{"compound": "monoclinic zirconia", "space_group": "P21/c", "system": "native zirconium interstitial (Zr_i), charge -1, spin 1/2, about C1 symmetry, nucleus: Zr with 6 O at 2.13 to 2.48 Å and 2 Zr at 2.63 to 2.67 Å, part of the defect, 2.67 Å from the atom with the most spin", "method": "DD-PBE0 on HSE06 geometries", "remark": "hardly checked against measurements for such a metal; the orbital term is left out, and may be large; the isotropic part lacks core polarization", "⁹¹Zr anisotropic hyperfine coupling constant b (A∥ = a + 2b) [MHz]": -27.5}
{"compound": "HfZrO4", "space_group": "Pc", "system": "vacancy of O, polar orthorhombic phase, Hf and Zr in alternate (001) planes, charge +1, spin 1/2, on the O site with 1 Hf and 2 Zr at a mean 2.11 Å, about C1 symmetry, nucleus: Zr with 6 O at 2.10 to 2.22 Å, with the most spin", "method": "HSE06", "remark": "the isotropic part lacks core polarization", "⁹¹Zr anisotropic hyperfine coupling constant b (A∥ = a + 2b) [MHz]": -14.9}